{"compound": "tetragonal Ga3As2Sb", "space_group": "I-4m2", "system": "(100) face, film 10.3 angstroms in thickness", "method": "DFT (PBE)", "ionization energy [eV]": 4.59}
{"compound": "chalcopyrite InGaP2", "system": "Fe atom occupying a Ga lattice site, substituted fraction x = 1/8", "method": "PW91", "remark": "doubtful: the moment doesn't fit the electron count, so bands are partly filled on this k-mesh", "net spin magnetisation per cell [μB]": 3.592, "maximum local spin moment [μB]": 2.564}